formula	case	method	remark	Arrhenius activation energy at 250 °C, relative to the adsorbed state [eV]	log10 A (s⁻¹), reaction from the adsorbed state, 250 °C	log10 of the rate constant from the adsorbed state in s⁻¹ at 250 °C	log10 of the backward rate constant (s⁻¹) at 250 °C	log10 of the reactive sticking probability at 250 °C
amorphous HfO2 with 6.7 OH per 100 Å² of surface	reaction [C6H6N]* + LaCp3 → C5H5* + [C6H6N]La(C5H5)2 (LaCp3 = tris(cyclopentadienyl)lanthanum) at a full inhibitor layer of aniline (bound by aniline + OH* → C6H6N* + H2O; 4.2 per nm²), 1.19 nm² supercell, gas pressure 10 Pa	transition-state theory on r2SCAN+rVV10	not checked against measurements; from a constrained structure, not a true saddle; one patch of a glass that a learned potential made; the constraint may raise the top; with estimated vibrations	2.25	11.5	-10.1	3.6	-19.6